monoclinic ZrO2 in P21/c, Mg on Zr's site next to Y on Zr's site, charge 0, spin 1/2, about C1 symmetry, nucleus: Zr with 7 O at 2.06 to 2.32 Å, 2.32 Å from the atom with the most spin / r2SCAN on HSE06 geometries (remark: the sign means little, as η is near 1) / quadrupole coupling eQVzz/h of ⁹¹Zr -36.8 MHz